DFT results

| Compound | System | Theory | Remark | Polar displacement in the film's middle as a share of the bulk's (along the bulk's direction) [%] | Polar displacement of the cations relative to the anions in the film's middle (in-plane magnitude) [Å] | Polar displacement of the cations relative to the anions in the film's middle (toward the positive face) [Å] |
|---|---|---|---|---|---|---|
| freestanding (101)-oriented ZrO2 thin film 8 cation layers thick, cut from the ferroelectric orthorhombic Pca2_1 phase | polar axis c, with 3 NH3 taken up on each face per 37 Å² cell | r²SCAN+rVV10 | not checked against measurements; it may have no barrier to the lower form; only metastable | 32 | 0.100 | 0.033 |